DFT results

crystal  symmetry  case  method  a [Å]  b lattice parameter [Å]  unit-cell edge length c [Å]  average distance from the dopant site to its 4 nearest neighbors [Å]  volumetric strain based on volume per atom [%]
ordered Ga1.5Al0.5NP  Amm2  Ge incorporated on the Ga sublattice (Ge_Ga) (site 1 of 2), 1-in-18 replacement  r²SCAN  3.506  7.081  9.857  2.123  0.087